orthorhombic Nb6WIr (Amm2) | HSE | D(E) averaged from about 0.4 eV below to about 0.4 eV above E_F 0.573 states/eV per atom
ScZnGa5 (P4/mmm), neutral Ga interstitial, 28-atom cell | GGA-PBEsol | D(E) averaged from about 0.4 eV below to about 0.4 eV above E_F 0.366 states/eV per atom
orthorhombic Ti3TaAl8 (Amm2), neutral vacancy on the titanium sublattice (site 2 of 3), 36-atom cell | r²SCAN | D(E) averaged from about 0.4 eV below to about 0.4 eV above E_F 0.427 states/eV per atom
Zr5Ir3 (P63/mcm), Hf substituting for Zr (8-fold site), 1 in 20 | BLYP | D(E) averaged from about 0.4 eV below to about 0.4 eV above E_F 0.874 states/eV per atom
TiAl2 (I41/amd), Pd substituting for Al (next to 8 Al and 4 Ti), 6.25% Pd | optB88-vdW | D(E) averaged from about 0.4 eV below to about 0.4 eV above E_F 0.494 states/eV per atom
cubic Zr3TiO (Pm-3m), neutral vacancy on the oxygen sublattice, 35-atom cell | SG4 | D(E) averaged from about 0.4 eV below to about 0.4 eV above E_F 1.009 states/eV per atom
orthorhombic La2InGe (Amm2), neutral vacancy on the germanium sublattice, 28-atom cell | GGA-PBEsol | D(E) averaged from about 0.4 eV below to about 0.4 eV above E_F 1.028 states/eV per atom
tetragonal V4Cr3Ir (P4/mmm), zirconium substitutional on vanadium, 1 in 16 | HSE | D(E) averaged from about 0.4 eV below to about 0.4 eV above E_F 0.467 states/eV per atom
monoclinic PbSi8C (Cm) | DFT-LDA | D(E) averaged from about 0.4 eV below to about 0.4 eV above E_F 0.199 states/eV per atom
SrAg5 (F-43m), neutral Ag vacancy (6-fold site), 24-atom cell | HSE | D(E) averaged from about 0.4 eV below to about 0.4 eV above E_F 0.300 states/eV per atom
monoclinic InGaB3Sb5 (Cm) | HSE | D(E) averaged from about 0.4 eV below to about 0.4 eV above E_F 0.041 states/eV per atom
MgRh4Zn2Ge (P4/mmm), Au substituting for Zn (site 2 of 2), 1 in 8 | r2SCAN+rVV10 | D(E) averaged from about 0.4 eV below to about 0.4 eV above E_F 0.361 states/eV per atom
tetragonal Ba2CuN2 (I4/mmm), strontium substitutional on barium, 1 in 10 | r²SCAN | D(E) averaged from about 0.4 eV below to about 0.4 eV above E_F 0.593 states/eV per atom
tetragonal Mg12PdIn3 (P4/mmm), calcium substitutional on magnesium (site 1 of 5), 8.33% Ca | HSE | D(E) averaged from about 0.4 eV below to about 0.4 eV above E_F 0.350 states/eV per atom
Hf2Si (I4/mcm), Ni substituting for Hf, 6.25% Ni | HSE | D(E) averaged from about 0.4 eV below to about 0.4 eV above E_F 0.440 states/eV per atom
orthorhombic Co6AgCu7 (Amm2) | BEEF-vdW | D(E) averaged from about 0.4 eV below to about 0.4 eV above E_F 0.788 states/eV per atom | electron spin polarization in an energy window around E_F -58.43 % | largest on-site spin moment 1.618 μB
monoclinic CaRuPb2O6 (P2_1/c), neutral vacancy on the oxygen sublattice (site 1 of 3), 40-atom cell | N12 | D(E) averaged from about 0.4 eV below to about 0.4 eV above E_F 0.383 states/eV per atom | electron spin polarization in an energy window around E_F 8.87 % | total spin magnetic moment of the cell 8.335 μB | largest on-site spin moment 1.390 μB
tetragonal Ti3WCu2 (P4/mmm), palladium substitutional on copper, 6.25% Pd | r²SCAN | D(E) averaged from about 0.4 eV below to about 0.4 eV above E_F 1.072 states/eV per atom
orthorhombic Ni5ZnAl2 (Cmmm), neutral vacancy on the zinc sublattice, 32-atom cell | r²SCAN | D(E) averaged from about 0.4 eV below to about 0.4 eV above E_F 0.596 states/eV per atom
monoclinic ordered CaY2Hf0.5Ti0.5P4 (C2/m) | DFT-LDA | D(E) averaged from about 0.4 eV below to about 0.4 eV above E_F 0.207 states/eV per atom
orthorhombic Ca5Ir2Bi (Fmmm), neutral iridium-on-calcium antisite defect (14-fold site), 32-atom cell | DFT-LDA | D(E) averaged from about 0.4 eV below to about 0.4 eV above E_F 0.517 states/eV per atom
hexagonal Nb3VS6 (P6_322), chromium substitutional on vanadium, 1 in 4 | GGA-PBEsol | D(E) averaged from about 0.4 eV below to about 0.4 eV above E_F 0.197 states/eV per atom | electron spin polarization in an energy window around E_F 53.64 % | total spin magnetic moment of the cell 9.058 μB | largest on-site spin moment 2.565 μB
monoclinic Al4Zr2C5 (C2/m), selenium substitutional on carbon (next to 6 Zr), 1 in 15 | HISS | D(E) averaged from about 0.4 eV below to about 0.4 eV above E_F 0.089 states/eV per atom
tetragonal Ba2RuRhGe2 (P-4m2), neutral vacancy on the rhodium sublattice, 24-atom cell | GGA-PBEsol | D(E) averaged from about 0.4 eV below to about 0.4 eV above E_F 0.669 states/eV per atom
triclinic ordered SnS1.5Te0.5 (P1) | r2SCAN+rVV10 | D(E) averaged from about 0.4 eV below to about 0.4 eV above E_F 0.150 states/eV per atom
Li2NbOsO6 (R-3), Te substituting for Os, 1 in 4 | GGA-PBEsol (remark: not the ground state) | D(E) averaged from about 0.4 eV below to about 0.4 eV above E_F 0.257 states/eV per atom | electron spin polarization in an energy window around E_F 0.74 % | total spin magnetic moment of the cell 6.994 μB | largest on-site spin moment 0.959 μB
monoclinic Sc6O5 (C2/m), neutral vacancy on the scandium sublattice (site 1 of 2), 33-atom cell | r²SCAN | D(E) averaged from about 0.4 eV below to about 0.4 eV above E_F 0.452 states/eV per atom
zinc blende Sn0.5Ge0.5 | AM05 | D(E) averaged from about 0.4 eV below to about 0.4 eV above E_F 0.053 states/eV per atom
AlB2-type magnesium diboride, tin substitutional on magnesium, 1 in 24 | HSE | D(E) averaged from about 0.4 eV below to about 0.4 eV above E_F 0.177 states/eV per atom
Fe3Pd5 (P4/mmm), Cu substituting for Fe (site 1 of 2), 8.33% Cu | GGA-PBEsol | D(E) averaged from about 0.4 eV below to about 0.4 eV above E_F 0.786 states/eV per atom | electron spin polarization in an energy window around E_F -48.06 % | total spin magnetic moment of the cell 39.09 μB | largest on-site spin moment 3.148 μB
WRu3Ge4 (R3) | AM05 | D(E) averaged from about 0.4 eV below to about 0.4 eV above E_F 0.623 states/eV per atom
RhPt2Zn4 (I4/mmm) | GGA-PBEsol | D(E) averaged from about 0.4 eV below to about 0.4 eV above E_F 0.282 states/eV per atom